Simulation summary

* orthorhombic NaBF₄ [Pmn2₁]: r²SCAN bulk modulus 25 GPa
* monoclinic Th₂Ag₂O₅ [C2/m]: r2SCAN+rVV10 formation energy -2.62 eV/atom
* cubic ZnAgAs [F4̄3m]: HSE formation energy -0.04 eV/atom
* orthorhombic Pb₂RhLa [Cmcm]: GGA-PBE net magnetic moment 0.00 μB/atom